CoH2⁻(g) → CoH⁻(g) + H(g)
functional: ωB97M-V//ωB97X-D3(BJ)
remark: not checked against measurements; a ground state's spin is unsure
dissociation energy at 0 K: 3.31 eV

ZrCl2Br2⁻(g) → ZrClBr2⁻(g) + Cl(g)
functional: ωB97M-V//ωB97X-D3(BJ)
remark: not checked against measurements; a ground state's spin is unsure
dissociation energy at 0 K: 5.16 eV

O loss from COF2⁺ to give CF2⁺ in the gas phase
functional: ωB97M-V//ωB97X-D3(BJ)
remark: not checked against measurements
dissociation energy at 0 K: 5.32 eV

gas-phase dissociation InCl2(NMe3)⁻ → InCl(NMe3) + Cl⁻
functional: ωB97M-V//ωB97X-D3(BJ)
remark: not checked against measurements
dissociation energy at 0 K: 1.47 eV

gas-phase dissociation TiMe2⁻ → TiMe + CH3⁻
functional: ωB97M-V//ωB97X-D3(BJ)
remark: not checked against measurements; spin-contaminated
dissociation energy at 0 K: 3.18 eV

fragmentation pathway [GaHFCl]⁺ → GaFCl + [H]⁺ (gas phase)
functional: ωB97M-V//ωB97X-D3(BJ)
remark: not checked against measurements
dissociation energy at 0 K: 5.32 eV

the gas-phase dissociation MoOBr3⁺ → MoBr3⁺ + O
functional: ωB97M-V//ωB97X-D3(BJ)
remark: not checked against measurements
dissociation energy at 0 K: 6.11 eV

gas-phase dissociation MgCl(NMe2)⁺ → Mg(NMe2) + Cl⁺
functional: ωB97M-V//ωB97X-D3(BJ)
remark: not checked against measurements
dissociation energy at 0 K: 10.32 eV

the gas-phase dissociation TaCl5(NCMe)⁺ → TaCl4(NCMe)⁺ + Cl, NCMe: acetonitrile
functional: ωB97M-V//ωB97X-D3(BJ)
remark: not checked against measurements
dissociation energy at 0 K: 0.65 eV

GeH3(CF3)⁻(g) → GeH2(CF3)⁻(g) + H(g)
functional: ωB97M-V//ωB97X-D3(BJ)
remark: not checked against measurements; the ion is at best metastable
dissociation energy at 0 K: 0.79 eV

the gas-phase dissociation SnMe2(NH2)2⁻ → SnMe2(NH2) + NH2⁻
functional: ωB97M-V//ωB97X-D3(BJ)
remark: not checked against measurements; the ion is at best metastable
dissociation energy at 0 K: 2.16 eV

Ni⁺ formation from Ni(NH2)⁺ via NH2 loss in the gas phase
functional: ωB97M-V//ωB97X-D3(BJ)
remark: not checked against measurements; the double hybrid and the other functionals disagree
dissociation energy at 0 K: 2.77 eV

dissociation of GeFI3⁻ into GeI3 and F⁻ in the gas phase
functional: ωB97M-V//ωB97X-D3(BJ)
remark: not checked against measurements
dissociation energy at 0 K: 3.98 eV

gas-phase dissociation B(CH2Ph)Cl2⁺ → B(CH2Ph)Cl + Cl⁺
functional: ωB97M-V//ωB97X-D3(BJ)
remark: not checked against measurements
dissociation energy at 0 K: 9.66 eV

dissociation of SbBr2⁻ into SbBr and Br⁻ in the gas phase
functional: ωB97M-V//ωB97X-D3(BJ)
remark: not checked against measurements; a ground state's spin is unsure
dissociation energy at 0 K: 1.31 eV

gas-phase dissociation ZrCp2Me2⁻ → ZrCp2Me + CH3⁻
functional: ωB97M-V//ωB97X-D3(BJ)
remark: not checked against measurements
dissociation energy at 0 K: 2.77 eV